DFT results

KCoO2 (space group P4/nmm), +2% biaxial strain in the (001) plane | PET-OMat-S (machine-learned potential) (remark: not the ground state) | energy relative to the unstrained cell 6.271 meV/atom | mean in-plane stress, positive in tension 3.370 GPa